At the r2SCAN meta-GGA level, an In atom (bonded to 6 O; 2.48 Å from the defect) at interstitial H (charge +1; as a hydroxyl; nearest metals Zn at 2.4 Å, In at 2.5 Å, Zn at 2.6 Å, Ga at 3.3 Å and Ga at 3.7 Å) in InGaZnO4 in a low-density amorphous state at 4.75 g/cm³ (remark: not checked against measurements; a learned potential made the glass; without the cell's charged background, about 0.2 eV higher per unit of positive charge; with the core hole its sign may differ) shows an initial-state chemical shift of the In 1s binding energy from its mean in the defect-free film of -0.11 eV and a change in the atom's initial-state In 1s binding energy on introducing the defect of 0.41 eV. At the r2SCAN meta-GGA level, an In atom (bonded to 5 O and 1 H; to 5 O without the defect; 2.09 Å from the defect) at interstitial H (charge -1; as H on metal; nearest metals In at 1.7 Å, In at 2.1 Å, Zn at 2.9 Å, Ga at 3.0 Å and In at 3.1 Å) in amorphous InGaZnO_x (In/Ga/Zn molar ratio 4/2/3) (remark: not checked against measurements; a learned potential made the glass; usually not the lowest form at this charge; without the cell's charged background, about 0.2 eV higher per unit of positive charge; with the core hole its sign may differ) shows an initial-state chemical shift of the In 1s binding energy from its mean in the defect-free film of 0.10 eV and a change in the atom's initial-state In 1s binding energy on introducing the defect of 0.18 eV.